Simulation summary

- monoclinic InAl3AsSb3 (Cm): r2SCAN meta-GGA mean atomic volume 29.0 Å³/atom
- monoclinic HfTi3S3Se5 (Pm): r²SCAN+D3(BJ) mean atomic volume 21.7 Å³/atom
- trigonal TiNb3Mo2C3 (titanium niobium molybdenum carbide) (P3m1): GGA-PBEsol mean atomic volume 13.1 Å³/atom
- tetragonal Cu-Co-Pt-Ni compound Cu2Co2PtNi (P4/mmm), +1% biaxial strain in the (001) plane, other dimensions held: GGA-PBEsol DOS near E_F (about ±0.2 eV) 1.150 states/eV per atom, spin polarisation near the Fermi level -68.69 %, maximum atom-resolved spin moment 1.742 μ_B, strain energy per atom 3.481 meV atom⁻¹, direction-averaged in-plane stress σ_ip (positive for tension) 4.570 GPa
- Sn2PtS3Se3 (P3m1), -2.4% uniaxial strain along [0001]: r²SCAN+D3(BJ) cell parameter a 3.711 Å, unit-cell parameter c 17.02 Å, crystallographic density D_x 6.261 g cm⁻³, mean NN distance 2.562 Å, shortest center-to-vertex distance in the S coordination polyhedron 2.437 Å, distance from sulfur to the furthest atom in its first coordination sphere 2.586 Å
- Pt3SSe2Te3 (P3m1), +3% uniaxial strain along [1-100], other dimensions held: r²SCAN+D3(BJ) lowest zone-centre optic mode frequency (negative when imaginary) 22.09 cm⁻¹
- tetragonal Sc2ZnSi2 (scandium zinc silicide) (P4/mbm): r²SCAN+rVV10 DOS near E_F (about ±0.2 eV) 0.256 states/eV per atom
- rhombohedral Pb4CdSTe4 (R-3m), +1.6% biaxial strain in the (0001) plane, other dimensions held: PET-OMAD-S (machine-learned potential) (remark: without LO-TO splitting) highest phonon wavenumber at q = 0 (without LO–TO splitting) 170 cm⁻¹
- tetragonal HfCu3S4 (hafnium copper sulfide) (I-42m): r²SCAN+SOC DOS near E_F (about ±0.2 eV) 1.039 states/eV per atom
- KNaCu2Se2 (P-3m1), -1% biaxial strain in the (0001) plane: r2SCAN meta-GGA mean atomic volume 21.6 Å³/atom
- ferruccite (sodium tetrafluoroborate) (Cmcm): r2SCAN meta-GGA (remark: without LO-TO splitting) highest phonon wavenumber at q = 0 (without LO–TO splitting) 1106 cm⁻¹
- orthorhombic Sr-Mg-Zn-Cu compound Sr6Mg3Zn2Cu (Cmmm): HSE06 hybrid DFT mean atomic volume 33.3 Å³/atom
- monoclinic MgB2Se3S (Cm): GGA-PBEsol directionally averaged hole effective mass (harmonic mean) 0.499 m0, Voigt–Reuss–Hill shear modulus 22.07 GPa, E_VRH 54.90 GPa, maximum phonon frequency at Γ (simulation cell) 734.7 cm⁻¹, mixing enthalpy with respect to I4/m MgB2S4 and I4/m MgB2Se4 2.523 meV atom⁻¹, ν (Hill average) 0.244
- rhombohedral KTlI2 (potassium thallium iodide) (R3m): PET-MAD-S 1.6 (machine-learned potential) single-crystal elastic constant C44 9.83 GPa, ν (Hill average) 0.313, polycrystalline longitudinal sound velocity 2.088 km/s, transverse wave speed c_T in a polycrystalline solid 1.090 km/s, θ_D^el 102.5 K
- MgGa2GeN4 (I-42m), -1.5% uniaxial strain along [001], other dimensions held: r2SCAN meta-GGA (remark: without LO-TO splitting) highest phonon wavenumber at q = 0 (without LO–TO splitting) 742 cm⁻¹
- triclinic Lu5TlWO12 (lutetium thallium tungsten oxide) (P1): r²SCAN+D3(BJ) (remark: doubtful) directionally averaged hole effective mass (harmonic mean) 1.688 m0